Calculated properties

According to PET-MAD-S 1.6 (machine-learned potential), Li5CuO2Te (P4/mmm) has a lowest zone-centre optic mode frequency (negative when imaginary) of -57.42 cm^-1.
At the DFT-LDA level, Rb2LiAlF6 (rubidium lithium aluminum fluoride) (Fm-3m) shows an average volume per atom of 12.3 Å³/atom.
According to BEEF-vdW, LaPdHgGa2 intermetallic (I-4m2) has a heat of formation of -0.50 eV atom⁻¹.
At the SevenNet-0 (machine-learned potential) level, Ta2NbRu6Pt3 intermetallic (C2/m) (at 4 GPa) shows a lowest zone-centre optic mode frequency (negative when imaginary) of 57.63 cm^-1.